{"formula": "RuBi2O6", "sg": "C2/m", "case": "selenium at the bismuth position (SeBi) (8-fold site), 1 in 8", "xc": "DFT (PBEsol)", "density of states within about 0.4 eV of the Fermi energy [states/eV per atom]": 0.408}
{"formula": "V2AlN", "sg": "R-3m", "case": "neutral Al vacancy, 28-atom cell", "xc": "DFT (PBEsol)", "density of states within about 0.4 eV of the Fermi energy [states/eV per atom]": 0.913}
{"formula": "Fe2GeSi", "sg": "P4/mmm", "case": "aluminum at the silicon position (AlSi), 1 in 8", "xc": "hybrid DFT (HSE06)", "density of states within about 0.4 eV of the Fermi energy [states/eV per atom]": 0.108}
{"formula": "Ti2Pd2Ni2InAl", "sg": "P-4m2", "case": "silver at the palladium position (AgPd), 1 in 8", "xc": "HSEsol", "density of states within about 0.4 eV of the Fermi energy [states/eV per atom]": 0.528}
{"formula": "Sn3AsTe2", "sg": "P-1", "case": "chlorine at the tellurium position (ClTe), 1 in 12", "xc": "DFT-LDA", "density of states within about 0.4 eV of the Fermi energy [states/eV per atom]": 0.390}
{"formula": "La3CrAl3Ge2", "sg": "P31m", "case": "neutral germanium vacancy defect (VGe), 27-atom cell", "xc": "DFT (r2SCAN)", "density of states within about 0.4 eV of the Fermi energy [states/eV per atom]": 0.452, "spin polarisation near the Fermi level [%]": -6.39, "total spin magnetic moment of the cell [μ_B]": 10.15, "largest on-site spin moment [μ_B]": 3.547}
{"formula": "Sc3Co2Zn3", "sg": "P-62m", "case": "neutral zinc self-interstitial (Zn_i), 24-atom cell", "xc": "M11-L", "density of states within about 0.4 eV of the Fermi energy [states/eV per atom]": 0.700}
{"formula": "VMo2", "sg": "Cmcm", "xc": "BEEF-vdW", "density of states within about 0.4 eV of the Fermi energy [states/eV per atom]": 0.615}
{"formula": "Sc2IrPd3Si4", "sg": "C222", "case": "nickel at the palladium position (NiPd) (4-fold site), 1 in 9", "xc": "DFT (r2SCAN)", "density of states within about 0.4 eV of the Fermi energy [states/eV per atom]": 0.417}
{"formula": "Nb6Mo5Rh", "sg": "C2/m", "case": "neutral Mo vacancy (site 3 of 3), 24-atom cell", "xc": "DFT (r2SCAN)", "density of states within about 0.4 eV of the Fermi energy [states/eV per atom]": 0.648}
{"formula": "Y4RhAl", "sg": "F-43m", "xc": "r²SCAN+SOC", "density of states within about 0.4 eV of the Fermi energy [states/eV per atom]": 0.775}
{"formula": "GaAl5", "sg": "P-3m1", "case": "neutral gallium antisite on the aluminum site (GaAl) (site 1 of 3), 24-atom cell", "xc": "DFT (PBEsol)", "density of states within about 0.4 eV of the Fermi energy [states/eV per atom]": 0.414}
{"formula": "A15 Nb3Pt", "sg": "Pm-3n", "case": "lutetium at the platinum position (LuPt), 1 in 8", "xc": "r²SCAN-L", "density of states within about 0.4 eV of the Fermi energy [states/eV per atom]": 1.042}
{"formula": "MgY3O", "sg": "R-3m", "case": "lead at the magnesium position (PbMg), 1 in 7", "xc": "r²SCAN+SOC", "density of states within about 0.4 eV of the Fermi energy [states/eV per atom]": 0.550}
{"formula": "Zr8N2O", "sg": "C2/m", "case": "neutral zirconium vacancy defect (VZr) (3-fold site), 33-atom cell", "xc": "DFT (PBEsol)", "density of states within about 0.4 eV of the Fermi energy [states/eV per atom]": 0.722}
{"formula": "MgScCo4B4", "sg": "P4/mmm", "case": "neutral scandium vacancy defect (VSc), 40-atom cell", "xc": "optB88-vdW", "density of states within about 0.4 eV of the Fermi energy [states/eV per atom]": 0.392}